2H-WSe2, missing tungsten atom adjacent to a missing tungsten atom, 2H polytype, at the measured lattice, charge 0, atom: W with 6 Se at 2.47 to 2.55 Å, 3.2 Å from the defect by PBEsol ΔSCF on r²SCAN geometries (remark: such values missed their lab check, which had only other elements) -> ΔBE(W 4f) vs. defect-free bulk 0.09 eV
Ba-doped m-ZrO2 (P21/c), 9.38 cat% Ba, with 4.69% compensating O vacancies, stress-free, one quasi-random Zr29Ba3O61 cell by r²SCAN+rVV10 -> average Born effective charge of Ba 2.85 e, average Born effective charge of Zr 5.24 e, average Born effective charge of O -2.63 e
an N vacancy near the interface of Si3N4 on Si(001), 0.3 Å into the amorphous Si3N4 from interface 1, at a site bonded to 3 Si, Fermi level at the VBM of Si, against N2 molecules by r²SCAN (remark: one site in one model; the carrier is trapped on other atoms nearby; the defect moves or rebonds away from this site; not converged with the cell's size; not checked against measurements) -> formation energy (q = 0) 3.11 eV
ligand-exchange reaction Ir(acac)(CO)2 + SiH2Cl2 → IrCl(CO)2 + SiH2ClOC(CH3)(CHC(CH3)(O)) in the gas phase, acac: acetylacetonate by r²SCAN-D4//ωB97X-D3(BJ) (remark: not checked against measurements) -> heat of reaction ΔH at 298 K 100.7 kJ/mol
gas-phase dissociative ionization e⁻ + SiMeF3 → SiF3⁺ + CH3 + 2 e⁻ by ωB97M-V//ωB97X-D3(BJ) (remark: not checked against measurements) -> minimum energy thermochemically required for the reaction at 0 K 13.44 eV
GaN in the flat-layer P6_3/mmc-type hexagonal structure (planarity imposed), with Zn on 4.17% and Ta on 2.08% of cation sites, stress-free, one quasi-random Ga45Zn2TaN48 cell by HSE06 on r²SCAN+rVV10 geometries (remark: not checked against measurements) -> relative energy with respect to the wurtzite phase 443.7 meV per formula unit
the (11-21)[1-100] symmetric tilt grain boundary in AlB2-type TiB2 by r²SCAN + Landauer transport (remark: this method missed its lab check on pure metals' clean boundaries) -> areal resistance 3.45 fΩ m², mean electron reflectance 54.1 %, area-normalised Landauer conductance, G/A 0.1567 ×10¹⁵ S/m²
gas-phase dissociative ionization e⁻ + GaBr3(PMe3) → GaBr2(PMe3) + Br⁺ + 2 e⁻ by ωB97M-V//ωB97X-D3(BJ) (remark: not checked against measurements) -> minimum energy thermochemically required for the reaction at 0 K 15.49 eV